Computed values

MS0 run on Ba2PtPd, (100) slab, ca. 11 Å thick, in the ordered crystal's own setting, outermost Pd sites occupied by Au finished: work function = 2.5 eV
PBEsol run on Hf2Te(100) (C2/m, no. 12), film 7.5 angstroms in thickness finished: work function = 4.0 eV